formula  space group  case  method  remark  result
intermetallic PtPd₂Hg  C2/m  (010) surface, 8.7 Å film  DFT-PBE  -  average DOS within approximately ±0.2 eV of the Fermi level 1.148 states/eV per atom
As1 Cl1 Cu1 Sc1  R3m  -  DFT (LDA)  -  average DOS within approximately ±0.2 eV of the Fermi level 0.879 states/eV per atom; average band velocity magnitude at EF 2.652 10⁵ m/s
Ni  Fm-3m  (111) surface, 8.0 Å film  AM05  -  average DOS within approximately ±0.2 eV of the Fermi level 1.779 states/eV per atom; spin polarization near EF -80.63 %; maximum spin magnetic moment on a single atom 0.652 Bohr magnetons
TaAs (tantalum arsenide)  -  (100) thin film, about 9 Å thick, with Si for the outermost As  SCAN  -  average DOS within approximately ±0.2 eV of the Fermi level 0.621 states/eV per atom
ordered Nb₀.₅Ta₀.₅O₂  Cm  2D sheet, 1 layer  DFT (LDA)  -  average DOS within approximately ±0.2 eV of the Fermi level 0.515 states/eV per atom
HfVS₄ (hafnium vanadium sulfide)  C2/m  2D sheet, 2 layers  PBE+D3(BJ)  -  average DOS within approximately ±0.2 eV of the Fermi level 0.441 states/eV per atom; spin polarization near EF 89.22 %; maximum spin magnetic moment on a single atom 0.931 Bohr magnetons
intermetallic Ni₃Ga₄  C2/m  (001) surface, 9.1 Å film  DFT-PBEsol  doubtful  average DOS within approximately ±0.2 eV of the Fermi level 0.522 states/eV per atom
Re₂AlB₂ (rhenium aluminum boride)  Cmmm  (110) surface, 5.8 Å film  DFT-PBE  -  average DOS within approximately ±0.2 eV of the Fermi level 0.783 states/eV per atom
intermetallic CoSn₂  -  (101) thin film, about 8 Å thick, with Sc for the outermost Sn  DFT (LDA)  -  average DOS within approximately ±0.2 eV of the Fermi level 0.772 states/eV per atom
Zr₂InC MAX phase  -  (11-20) surface, 5.0 Å film  DFT-PBEsol  -  average DOS within approximately ±0.2 eV of the Fermi level 0.777 states/eV per atom
intermetallic CoFe  Cmme  (010) surface, 7.9 Å film  DFT-PBEsol  -  average DOS within approximately ±0.2 eV of the Fermi level 1.142 states/eV per atom; spin polarization near EF -66.05 %; maximum spin magnetic moment on a single atom 2.688 Bohr magnetons
TaNb2N3  Cm  (010) surface, 8.8 Å film  DFT-PBE  -  average DOS within approximately ±0.2 eV of the Fermi level 0.519 states/eV per atom